Calculated properties

When the gas-phase proton-transfer reaction PtClF(CO)₂ + HF → PtF₂(CO)₂ + HCl is calculated with ωB97X-D3(BJ), the Pt–Cl bond distance (reacting bond, first reactant) is 2.27 Å, the MBO of the reacting Pt–Cl bond in reactant 1 is 0.83, the Hirshfeld stockholder charge of the first reactant's platinum atom is 0.38 e, the R_H–F (reacting bond in reactant 2) is 0.93 Å and the Mayer bond index for the H-F bond that reacts in the second reactant is 0.97.